Calculated properties

| formula | system | theory | remark | energy of the initial state relative to the neutral dangling bond alone, H2 in the gas and a hole at the valence edge of InP [eV] | energy of the transition state relative to the neutral dangling bond alone, H2 in the gas and a hole at the valence edge of InP [eV] | energy of the final state relative to the neutral dangling bond alone, H2 in the gas and a hole at the valence edge of InP [eV] |
|---|---|---|---|---|---|---|
| In dangling bond (back-bonded to two P and one O) near the HfO₂/In-terminated InP(001) interface | 0.9 Å into the InP from interface 2, the lower cation-terminated (001) face of InP against HfO2, total charge +1, reaction: In-H + H on an anion → bare In + H2 | HISS | one path at one site in one model; not checked against measurements | -1.54 | -1.42 | -2.21 |